crystal, symmetry, case, method, Bader charge on O [e], volume of the O atom's Bader basin [Å³]
hexagonal Hf, P6₃/mmc, "migration of the oxygen interstitial, at the highest saddle for diffusion in three dimensions, O next to 3 Hf", DFT-r2SCAN, -1.39, 11.0